Calculated properties

Q: What does r2SCAN+rVV10 give for Ga2Se2Te quintuple layer of α-In2Se3 type (Te-Ga-Se-Ga-Se from the top) (the polar form is the one with its fourfold metal below, lowest form kept from a search in a 1×2 cell, on the polar form's lattice, space group Pm) (remark: not checked against measurements; the gap closes away from the polar form, so it's sensitive to the k-mesh; only roughly relaxed, and may have returned to the polar or another known form)?
A: The energy relative to the polar form is -84.00 meV per 5-atom cell.

Q: What does LDA give for an α-In2Se3-type monolayer of In2Se2Te (Se-In-Se-In-Te from the bottom) (the polar form is the one with its fourfold metal below, in a form that is polar, but stacked as AbBaC, on the polar form's lattice) (remark: not checked against measurements; rough, as the gap is nearly or fully closed; the gap closes away from the polar form, so it's sensitive to the k-mesh)?
A: The energy relative to the polar form is 13.15 meV per 5-atom cell.